DFT results

DFT (r2SCAN) gives La2Sc2HfZrPt4 [C222] a calculated band gap Eg of 0.0 eV. DFT (PBEsol) gives rhombohedral PuO (plutonium oxide) [R-3m] (+2.4% uniaxial deformation along [1-100]) a largest atomic spin magnetic moment of 4.229 μ_B, a strain energy per atom of 5.454 meV atom⁻¹ and an axial stress under uniaxial loading (tensile positive) of 4.754 GPa. DFT (PBEsol) predicts that triclinic intermetallic FeNiPt2 [P-1] has a N(E) within ~0.2 eV of EF of 0.821 states/eV per atom, a spin polarisation in the vicinity of the Fermi level of -47.63 % and a largest atomic spin magnetic moment of 3.042 μ_B. When Ar (Fm-3m) is measured, the electron mass is 0.45 m_e (solid, from Wannier series of methyl iodide impurity, impurity absorption spectra). LDA+SOC gives face-centered cubic Ar a me* of 0.61 m_0. PET-MAD-S 1.6 (machine-learned potential) gives monoclinic Ge3 Ir2 Ni2 Si1 [Pm] ((010) plane strained biaxially by -1.5%) a volume per atom of 14 Å³ per atom. DFT (r2SCAN) gives cubic As2 Ir2 O7 [Fd-3m] a density ρ of 8.787 g/cm^3, an average nearest-neighbor distance ⟨dNN⟩ of 2.023 Å, a unit cell dimension a of 9.923 Å and an average distance from the As site to its 2 nearest neighbors of 2.148 Å. DFT-LDA gives monoclinic K2PbCl4 (potassium lead chloride) [C2/m] ((001) plane strained biaxially by -1.6%) a calculated band gap Eg of 3.2 eV. HSE06+D3 predicts that trigonal Cl1 Ga1 S1 [P3m1] has a volume per atom of 24 Å³ per atom. DFT (r2SCAN) predicts that trigonal intermetallic Ag2PtCu4Al3 [P3m1] has a volume per atom of 16 Å³ per atom. DFT (PBEsol) gives tetragonal intermetallic MgHg8 [I4/mmm] a N(E) within ~0.2 eV of EF of 0.329 states/eV per atom. DFT (PBEsol) predicts that trigonal Pb3 S2 Te2 Zn1 [P3m1] has a formation energy of -0.3 eV/atom. hybrid DFT (HSE06) predicts that HfFeZn4 [F-43m] has a calculated min. direct gap of 0.240 eV. rev-vdW-DF2 predicts that rhombohedral CdBi2S4 (cadmium bismuth sulfide) [R-3m] (+1.5% uniaxial deformation along [1-100]) has a me* of 0.21 m_0. DFT (PBEsol) gives monoclinic As1 Nb3 P3 Ta1 [Cm] ((001) plane strained biaxially by -1.5%) a N(E) within ~0.2 eV of EF of 0.138 states/eV per atom, a strain energy per atom of 7.360 meV atom⁻¹ and an average in-plane stress (tensile positive) of -4.861 GPa. HSE12s gives wollastonite-type CaGeO3 ((001) plane strained biaxially by +2.4%) a calculated band gap Eg of 5.5 eV. DFT (r2SCAN) predicts that tetragonal intermetallic Zr3Au2In [P4/mmm] (+2% uniaxial deformation along [001]) has a volume per atom of 20 Å³ per atom. DFT (PBEsol) gives tetragonal intermetallic RuAl2 [I4/mmm] ((100) plane strained biaxially by +1.5%) a strain energy per atom of 6.015 meV atom⁻¹ and an average in-plane stress (tensile positive) of 4.687 GPa. DFT (r2SCAN) gives Hf6NO [R-3] (at 3 GPa) a calculated band gap Eg of 0.0 eV. DFT (r2SCAN) gives Zn2SnO4 [C2/m] a formation energy of -1.7 eV/atom. AM05 predicts that tetragonal Ba3 Ni2 O12 Sb2 Sr1 [P-4m2] has a N(E) within ~0.4 eV of EF of 0.416 states/eV per atom. RPA@r2SCAN gives rhombohedral HfV2NiSi2 (hafnium vanadium nickel silicide) [R-3m] a formation energy of 0.0 eV/atom. GFN1-xTB (tight binding) predicts that AlB4P5 [R3m] has a calculated min. direct gap of 0.637 eV. PET-OMat-S (machine-learned potential) predicts that trigonal NaLi2AcSb2 (sodium lithium actinium antimonide) [P-3m1] has a volume per atom of 26 Å³ per atom. EAM (force field) predicts that tetragonal intermetallic ZrAu8 [I4/mmm] has a G_Hill of 20.21 GPa, a Hill Young's modulus EH of 57.89 GPa, an elastic stiffness coefficient c11 of 179.0 GPa, an elastic stiffness coefficient c12 of 110.1 GPa, an elastic stiffness coefficient c13 of 137.3 GPa and an elastic stiffness coefficient c33 of 153.9 GPa.